Calculated properties

Formula	Method	Adsorption zero-point energy difference, adsorbed minus free state [eV]	net QTAIM charge on the adsorbate [e]	Work-function difference between the surface with and without the adsorbate, one adsorbate per 1.01 nm² [eV]	Wavenumber of the stiffest harmonic adsorbate mode [cm-1]
AlF3 adsorbed on the Al/Ru termination of RuAl(110)	rev-vdW-DF2	0.01	-0.27	0.87	817